Simulation summary

## monoclinic hafnia in P21/c, N_O center, 3-coordinate O site, mean O–Hf bond length 2.08 Å, spin-only moments 0 μB (charge +3) and 1 μB (charge +2), charge +3 in a higher-lying local minimum
HSE06 results
remark: one charge is never the lowest (negative U); a lower electronic state was found; the host also self-traps holes; such energies were too low in their lab check
E_opt (vertical), hole photoionization to the valence band from charge +3: 1.94 eV